At the GGA-PBEsol level, the (110) surface of Li2ClF (P4/mmm) (4.8 Å film) (remark: doubtful: the cells may differ in a second way, such as a distortion that only some of them made, so their differences needn't come from the stated change) shows a computed band gap of 6.33 eV.
At the HSE level, Al3PSb2 (#119) shows a computed band gap of 1.52 eV.
Measurements on bulk ZnF2 (P42/mnm) find a band gap of 7.0 eV. At the HSE06@PBE level, the (001) surface of rutile ZnF2 (P42/mnm) (4.7 Å film) shows a computed band gap of 6.25 eV.
When ZrO2 (phase not stated) is measured, the band gap is 5.8 eV (gate oxide). According to PBE0@PBE, ferroelectric orthorhombic zirconia(1 0 0) surface (5.3 Å thick film) has a computed band gap of 6.38 eV.